Relaxed structures from a DFT study of Mo on In's site in InP (F-43m)

They can include metastable forms and reference structures, such as a clean host or a free molecule. Learned potentials proposed many of the starting structures, and made any amorphous part.

A periodic cell (In127MoP128, charge +1, net moment 2 μB), relaxed in r2SCAN:
256
Lattice="-11.8135 11.8135 11.8135 11.8135 -11.8135 11.8135 11.8135 11.8135 -11.8135" pbc="T T T"
In 11.79 8.872 -8.872
In 8.871 11.791 -8.872
P 7.381 7.382 -7.382
P 13.287 7.405 -7.405
P 10.338 10.339 -7.377
P 7.404 13.288 -7.405
In 5.903 5.903 -5.903
In 11.809 5.918 -5.918
In 8.854 8.855 -5.901
In 5.917 11.81 -5.918
P 7.378 4.427 -4.427
P 13.289 4.44 -4.44
P 4.426 7.378 -4.427
P 10.336 7.383 -4.429
P 7.383 10.337 -4.429
P 4.439 13.29 -4.44
In 11.813 2.959 -2.959
In 17.714 2.959 -2.959
In 8.857 5.904 -2.952
In 14.765 5.909 -2.956
In 5.903 8.858 -2.952
In 2.959 11.814 -2.959
In 5.909 14.766 -2.956
In 2.958 17.714 -2.959
In 5.906 2.949 -2.949
In 2.948 5.906 -2.949
In 11.812 8.859 -2.948
In 8.858 11.812 -2.948
P 7.388 1.477 -1.477
P 13.287 1.48 -1.48
P 19.189 1.475 -1.474
P 4.408 4.408 -1.474
P 10.337 4.431 -1.478
P 16.242 4.43 -1.477
P 1.476 7.389 -1.477
P 7.373 7.374 -1.476
P 13.291 7.382 -1.475
P 4.43 10.338 -1.478
P 10.333 10.334 -1.474
P 1.479 13.287 -1.48
P 7.382 13.291 -1.475
P 4.429 16.243 -1.477
P 1.474 19.19 -1.474
P 1.378 1.379 -1.379
Mo -0.001 0 0
In 5.92 0 0
In 11.813 0 0
In 17.706 0 0
In 2.941 2.942 0.023
In 8.864 2.954 0.001
In 14.761 2.955 -0.001
In -0.001 5.921 0
In 5.895 5.896 0.004
In 11.813 5.907 0
In 2.954 8.865 0.001
In 8.854 8.854 0
In -0.001 11.813 0
In 5.906 11.813 0
In 2.954 14.762 -0.001
In -0.001 17.706 0
P 1.378 -1.379 1.379
P -1.38 1.379 1.379
P 7.388 -1.477 1.477
P 13.287 -1.48 1.48
P 19.19 -1.475 1.475
P 4.436 1.474 1.475
P 10.339 1.48 1.48
P 16.238 1.477 1.477
P 1.474 4.437 1.475
P 7.384 4.43 1.477
P 13.288 4.431 1.478
P -1.478 7.389 1.477
P 4.429 7.384 1.477
P 10.335 7.382 1.476
P 1.479 10.34 1.48
P 7.382 10.336 1.476
P -1.48 13.287 1.48
P 4.43 13.289 1.478
P 1.476 16.238 1.477
P -1.475 19.19 1.475
In 5.906 -2.949 2.949
In 2.941 0.023 2.942
In 0.022 2.942 2.942
In 17.72 2.949 2.949
In -2.949 5.906 2.949
In 11.814 8.859 2.949
In 8.858 11.815 2.949
In 2.948 17.721 2.949
In 11.813 -2.959 2.959
In 17.714 -2.959 2.959
In 8.864 0.001 2.955
In 14.761 -0.001 2.955
In 5.912 2.959 2.959
In 11.813 2.959 2.959
In 2.958 5.913 2.959
In 8.861 5.909 2.956
In 14.769 5.904 2.952
In 0.001 8.865 2.955
In 5.909 8.861 2.956
In -2.96 11.814 2.959
In 2.959 11.813 2.959
In -0.002 14.762 2.955
In 5.903 14.769 2.952
In -2.959 17.714 2.959
P 7.378 -4.427 4.427
P 13.289 -4.44 4.44
P 4.408 -1.474 4.408
P 10.337 -1.478 4.431
P 16.242 -1.477 4.43
P 1.474 1.474 4.437
P 7.384 1.477 4.43
P 13.288 1.478 4.431
P -1.475 4.408 4.409
P 4.431 4.432 4.432
P 10.337 4.44 4.44
P 16.248 4.427 4.427
P -4.427 7.378 4.427
P 1.476 7.384 4.43
P 7.386 7.387 4.435
P 13.29 7.383 4.429
P -1.478 10.338 4.431
P 4.439 10.337 4.44
P 10.336 10.336 4.425
P -4.44 13.29 4.44
P 1.477 13.289 4.431
P 7.383 13.29 4.429
P -1.478 16.243 4.43
P 4.426 16.249 4.427
In 5.903 -5.903 5.903
In 11.809 -5.918 5.918
In 8.857 -2.952 5.904
In 14.765 -2.956 5.91
In 2.948 -2.949 5.906
In -0.001 0 5.921
In 5.895 0.003 5.896
In 11.813 0 5.907
In -2.949 2.949 5.906
In 2.958 2.959 5.913
In 8.861 2.956 5.91
In 14.769 2.952 5.904
In -5.904 5.903 5.903
In 0.003 5.896 5.896
In 5.909 5.91 5.91
In 11.816 5.918 5.918
In -2.953 8.858 5.904
In 2.955 8.861 5.91
In 8.864 8.865 5.907
In -5.918 11.81 5.918
In -0.001 11.813 5.907
In 5.917 11.817 5.918
In -2.956 14.766 5.91
In 2.952 14.769 5.904
P 7.381 -7.382 7.382
P 13.287 -7.405 7.405
P 4.426 -4.427 7.379
P 10.336 -4.429 7.384
P 1.476 -1.477 7.389
P 7.373 -1.476 7.374
P 13.291 -1.476 7.382
P -1.478 1.477 7.389
P 4.429 1.477 7.384
P 10.335 1.475 7.382
P -4.427 4.427 7.379
P 1.476 4.43 7.384
P 7.386 4.435 7.387
P 13.29 4.429 7.384
P -7.382 7.382 7.382
P -1.477 7.374 7.374
P 4.434 7.387 7.387
P 10.339 7.405 7.405
P -4.43 10.337 7.384
P 1.475 10.336 7.382
P 7.405 10.339 7.405
P -7.406 13.288 7.405
P -1.476 13.291 7.382
P 4.429 13.29 7.384
In 11.79 -8.872 8.872
In 8.854 -5.901 8.855
In 5.903 -2.952 8.858
In 11.812 -2.949 8.859
In 2.954 0.001 8.865
In 8.854 0 8.854
In 11.814 2.948 8.859
In 0.001 2.954 8.865
In 5.909 2.956 8.861
In -2.953 5.904 8.858
In 2.955 5.909 8.861
In 8.864 5.907 8.865
In -5.902 8.855 8.855
In -0.001 8.854 8.854
In 5.907 8.865 8.865
In 11.836 8.872 8.872
In -8.872 11.791 8.872
In -2.949 11.812 8.859
In 2.948 11.815 8.859
In 8.871 11.836 8.872
P 10.338 -7.377 10.339
P 7.383 -4.429 10.337
P 4.43 -1.478 10.338
P 10.333 -1.474 10.334
P 1.479 1.48 10.34
P 7.382 1.475 10.336
P -1.478 4.431 10.338
P 4.439 4.44 10.337
P 10.336 4.425 10.337
P -4.43 7.383 10.337
P 1.475 7.382 10.336
P 7.405 7.405 10.339
P -7.377 10.339 10.339
P -1.474 10.334 10.334
P 4.424 10.337 10.337
P 10.434 10.435 10.435
In 8.871 -8.872 11.791
In 5.917 -5.918 11.81
In 2.959 -2.959 11.814
In 8.858 -2.949 11.812
In -0.001 0 11.814
In 5.906 0 11.814
In 8.858 2.948 11.815
In -2.96 2.959 11.814
In 2.959 2.959 11.813
In -5.918 5.918 11.81
In -0.001 5.907 11.814
In 5.917 5.918 11.817
In -8.872 8.872 11.791
In -2.949 8.859 11.812
In 2.948 8.859 11.815
In 8.871 8.872 11.836
P 7.404 -7.405 13.288
P 4.439 -4.44 13.29
P 1.479 -1.48 13.287
P 7.382 -1.476 13.291
P -1.48 1.48 13.287
P 4.43 1.478 13.289
P -4.44 4.44 13.29
P 1.477 4.431 13.289
P 7.383 4.429 13.291
P -7.406 7.405 13.288
P -1.476 7.382 13.291
P 4.429 7.384 13.291
In 5.909 -2.956 14.766
In 2.954 -0.001 14.762
In -0.002 2.954 14.762
In 5.903 2.952 14.769
In -2.956 5.909 14.766
In 2.952 5.904 14.769
P 4.429 -1.477 16.243
P 1.476 1.477 16.238
P -1.478 4.43 16.243
P 4.426 4.427 16.249
In 2.958 -2.959 17.715
In -0.001 0 17.707
In 2.948 2.949 17.721
In -2.959 2.959 17.715
P 1.474 -1.475 19.19
P -1.475 1.474 19.19

A periodic cell (In127MoP128, net moment 1 μB), relaxed in r2SCAN:
256
Lattice="-11.8135 11.8135 11.8135 11.8135 -11.8135 11.8135 11.8135 11.8135 -11.8135" pbc="T T T"
In 11.816 8.888 -8.887
In 8.887 11.817 -8.887
P 7.382 7.382 -7.382
P 13.284 7.403 -7.397
P 10.337 10.337 -7.384
P 7.402 13.285 -7.397
In 5.905 5.905 -5.905
In 11.811 5.918 -5.915
In 8.86 8.861 -5.91
In 5.917 11.812 -5.915
P 7.377 4.427 -4.427
P 13.289 4.437 -4.436
P 4.426 7.378 -4.427
P 10.334 7.384 -4.429
P 7.384 10.335 -4.429
P 4.437 13.289 -4.436
In 11.814 2.957 -2.957
In 17.721 2.953 -2.953
In 8.857 5.905 -2.953
In 14.767 5.908 -2.954
In 5.904 8.857 -2.953
In 11.812 8.86 -2.952
In 2.957 11.815 -2.957
In 8.86 11.813 -2.952
In 5.907 14.768 -2.954
In 2.953 17.722 -2.953
P 7.383 1.475 -1.477
P 13.289 1.478 -1.478
P 4.405 4.405 -1.473
P 10.336 4.43 -1.477
P 16.244 4.429 -1.477
P 1.475 7.384 -1.477
P 7.373 7.373 -1.475
P 13.29 7.383 -1.476
P 4.43 10.337 -1.477
P 10.333 10.334 -1.474
P 1.478 13.289 -1.478
P 7.382 13.291 -1.476
P 4.429 16.244 -1.476
P 1.373 1.373 -1.372
Mo 0 0 -0.001
In 5.906 0 0
In 11.813 0 0
In 17.72 0 0
In 2.926 2.926 0.012
In 8.86 2.953 -0.001
In 14.766 2.953 0.001
In 0 5.907 0
In 5.891 5.891 0
In 11.813 5.906 0
In 2.952 8.86 -0.001
In 8.854 8.854 -0.001
In -0.001 11.814 0
In 5.906 11.814 0
In 2.952 14.767 0.001
In -0.001 17.721 0
P 1.373 -1.373 1.371
P 7.383 -1.476 1.478
P 13.289 -1.478 1.479
P 19.196 -1.474 1.478
P 4.43 1.474 1.478
P 10.337 1.478 1.479
P 16.243 1.476 1.477
P 1.474 4.431 1.477
P 7.382 4.429 1.477
P 13.289 4.43 1.477
P -1.476 7.384 1.477
P 4.429 7.383 1.477
P 10.336 7.383 1.476
P 1.478 10.338 1.478
P 7.382 10.336 1.476
P -1.479 13.289 1.479
P 4.43 13.29 1.478
P 1.475 16.243 1.478
P -1.475 19.196 1.478
In 2.925 -0.003 2.926
In -0.004 2.925 2.926
In 11.814 -2.957 2.958
In 17.721 -2.953 2.953
In 5.899 -2.947 2.953
In 8.86 0.001 2.955
In 14.766 -0.001 2.955
In 17.727 2.947 2.952
In 5.905 2.953 2.953
In 11.812 2.957 2.957
In -2.947 5.9 2.952
In 2.953 5.905 2.953
In 8.859 5.908 2.954
In 14.769 5.905 2.953
In 0 8.86 2.954
In 5.907 8.859 2.954
In 11.814 8.86 2.953
In -2.958 11.814 2.957
In 2.957 11.813 2.957
In 8.86 11.814 2.953
In -0.001 14.766 2.955
In 5.904 14.77 2.954
In -2.954 17.722 2.953
In 2.946 17.727 2.953
P 7.377 -4.427 4.427
P 13.289 -4.437 4.437
P 4.41 -1.471 4.417
P 10.336 -1.477 4.431
P 16.244 -1.478 4.431
P 1.476 1.477 4.429
P 7.382 1.478 4.431
P 13.289 1.477 4.431
P -1.471 4.411 4.416
P 4.431 4.431 4.431
P 10.337 4.437 4.436
P 16.249 4.427 4.427
P -4.427 7.378 4.427
P 1.477 7.383 4.431
P 7.385 7.385 4.432
P 13.292 7.384 4.429
P -1.478 10.337 4.431
P 4.436 10.337 4.436
P 10.338 10.338 4.428
P -4.438 13.289 4.436
P 1.477 13.29 4.431
P 7.383 13.293 4.429
P -1.478 16.244 4.431
P 4.426 16.249 4.427
In 5.905 -5.905 5.906
In 11.811 -5.917 5.915
In 2.95 -2.95 5.906
In 8.857 -2.954 5.906
In 14.767 -2.956 5.909
In -0.001 0 5.905
In 5.895 0.002 5.899
In 11.813 0 5.907
In -2.951 2.951 5.906
In 2.952 2.953 5.904
In 8.859 2.956 5.909
In 14.769 2.954 5.906
In -5.906 5.905 5.906
In 0.001 5.896 5.898
In 5.908 5.908 5.908
In 11.815 5.917 5.915
In -2.954 8.857 5.905
In 2.955 8.86 5.908
In 8.863 8.863 5.908
In -0.001 11.813 5.907
In 5.917 11.815 5.915
In -2.956 14.767 5.908
In 2.953 14.769 5.905
P 7.382 -7.382 7.383
P 4.428 -4.428 7.381
P 10.335 -4.431 7.383
P 1.475 -1.475 7.386
P 7.376 -1.476 7.378
P 13.29 -1.476 7.383
P -1.476 1.476 7.386
P 4.429 1.479 7.385
P 10.335 1.477 7.383
P -4.429 4.428 7.381
P 1.479 4.43 7.384
P 7.386 4.436 7.387
P 13.291 4.431 7.383
P -7.383 7.382 7.383
P -1.476 7.376 7.377
P 4.435 7.387 7.387
P 10.342 7.402 7.397
P -4.431 10.335 7.383
P 1.476 10.336 7.383
P 7.402 10.342 7.397
P -1.477 13.291 7.383
P 4.43 13.291 7.383
In 11.816 -8.888 8.887
In 8.86 -5.908 8.861
In 14.76 -5.914 8.861
In 5.905 -2.954 8.86
In 11.812 -2.953 8.859
In 2.953 0.001 8.861
In 8.856 -0.001 8.857
In 0 2.954 8.861
In 5.908 2.956 8.861
In 11.814 2.953 8.86
In -2.955 5.906 8.86
In 2.955 5.909 8.861
In 8.866 5.914 8.861
In -5.909 8.86 8.861
In -0.002 8.856 8.857
In 5.913 8.867 8.861
In 11.81 8.887 8.887
In -8.888 11.816 8.887
In -2.954 11.813 8.859
In 2.952 11.814 8.859
In 8.887 11.81 8.887
In -5.914 14.76 8.861
P 10.339 -7.383 10.336
P 7.384 -4.431 10.337
P 4.43 -1.477 10.338
P 10.335 -1.476 10.336
P 1.479 1.48 10.339
P 7.383 1.477 10.337
P -1.478 4.431 10.338
P 4.44 4.441 10.339
P 10.337 4.43 10.337
P -4.431 7.384 10.337
P 1.476 7.384 10.337
P 7.408 7.408 10.34
P 13.287 7.383 10.336
P -7.383 10.339 10.336
P -1.477 10.335 10.335
P 4.429 10.338 10.336
P 7.382 13.287 10.336
P 10.439 10.44 10.442
In 8.887 -8.887 11.802
In 5.921 -5.922 11.813
In 2.959 -2.959 11.814
In 8.86 -2.953 11.814
In -0.001 0 11.814
In 5.906 0 11.814
In -2.96 2.959 11.815
In 2.959 2.96 11.813
In 8.86 2.953 11.813
In -5.923 5.922 11.814
In -0.001 5.907 11.814
In 5.921 5.922 11.814
In -8.887 8.887 11.802
In -2.954 8.861 11.815
In 2.953 8.861 11.813
In 8.886 8.887 11.825
P 10.44 -10.441 13.184
P 7.408 -7.409 13.287
P 4.44 -4.441 13.288
P 1.479 -1.48 13.288
P 7.383 -1.477 13.291
P -1.48 1.48 13.288
P 4.43 1.477 13.29
P -4.441 4.441 13.289
P 1.477 4.431 13.29
P 7.384 4.431 13.29
P -7.409 7.408 13.287
P -1.477 7.384 13.291
P 4.43 7.385 13.29
In 5.908 -2.956 14.767
In 2.953 -0.001 14.766
In -0.001 2.953 14.766
In 5.905 2.954 14.768
In -2.957 5.909 14.767
In 2.953 5.906 14.768
P 4.429 -1.479 16.243
P 1.475 1.475 16.242
P -1.48 4.43 16.243
P 4.428 4.428 16.246
In 2.952 -2.953 17.724
In -0.001 0 17.723
In 5.895 -0.002 17.729
In -2.953 2.953 17.724
In 2.95 2.95 17.721
P 1.476 -1.477 19.198
P -1.477 1.476 19.198
P 4.41 1.471 19.211
P 1.47 4.411 19.211
